Computed values

According to HSE, LiGaBO3 (#2) has a calculated energy gap of 5.31 eV.
At the HSE level, Zr3O4TeS (#107) shows a calculated energy gap of 1.50 eV.
At the GGA-PBE level, RhH (Fm-3m) shows a calculated energy gap of 0.00 eV.
According to r²SCAN, BaCoS2 (#59) has a calculated energy gap of 0.29 eV.
According to DD-r²SCANH with spin-orbit coupling, Ca3As2 (#164) has a calculated energy gap of 2.15 eV.
According to r²SCAN, Al2O(CN2)2 (P63/mmc) has a calculated energy gap of 4.22 eV.
At the HSE level, RbInH2 (Pnma) shows a calculated energy gap of 1.77 eV.
According to HSE, AgCd2InSe4 (#82) has a calculated energy gap of 1.15 eV.
At the PBE0 level, BaPbF4 (#11) (NSP calculation) shows a calculated energy gap of 6.99 eV.
According to GGA-PBE, hexagonal SrNiO3 has a calculated energy gap of 1.09 eV.
According to HSE, Bi3O4I (#123) has a calculated energy gap of 2.25 eV.
According to HSE, Hf3TeSe5 (P31m) has a calculated energy gap of 0.93 eV.
At the HSE level, RbSn (#15) shows a calculated energy gap of 1.21 eV.
According to HSE, CaAs (#189) has a calculated energy gap of 0.39 eV.
At the DD-r²SCANH with spin-orbit coupling level, NaLaO2 (#141) shows a calculated energy gap of 5.76 eV.
According to r²SCAN, Ba3SrSn2O8 (#38) has a calculated energy gap of 3.48 eV.
As measured, BaO (Fm-3m) has a band gap of 3.9 eV. According to DD-r²SCANH with spin-orbit coupling, rock-salt BaO (Fm-3m) has a calculated energy gap of 4.14 eV.
At the GGA-PBE level, Co4AlSi2P (P1) shows a calculated energy gap of 0.00 eV.
According to r²SCAN, YScGe (#62) (NSP calculation) has a calculated energy gap of 0.00 eV.
According to r²SCAN, GaO (#44) has a calculated energy gap of 2.09 eV.
At the HSE level, Tl2TeCl4 (P4/mmm) shows a calculated energy gap of 2.00 eV.
According to HSEsol, MgZnTe2 (#115) has a calculated energy gap of 2.58 eV.
According to DD-r²SCANH, LiBF4 (Cmcm) has a calculated energy gap of 15.99 eV.
According to r²SCAN+U+rVV10, Zn3MnO4 (Pmc21) has a calculated energy gap of 1.05 eV.
According to r²SCAN+rVV10, HfTe2 (P63mc) has a calculated energy gap of 0.00 eV.
According to HSE, Cs3Au3As2 (#166) has a calculated energy gap of 1.91 eV.
According to HSE, LiZnSbO4 (#74) has a calculated energy gap of 3.39 eV.
According to r²SCAN+rVV10, Na3I6Br (#12) (NSP calculation) has a calculated energy gap of 1.61 eV.
At the HSE level, double perovskite Sr2TiMoO6 (#225) shows a calculated energy gap of 0.29 eV.
At the HSEsol level, CsBiTe2 (#166) shows a calculated energy gap of 1.55 eV.
At the GW (G₀W₀@HSE06) level, Rb2O2 (#71) shows a calculated energy gap of 5.10 eV.
At the HSE level, Na2H2F3(HF2) (C2/m) shows a calculated energy gap of 9.20 eV.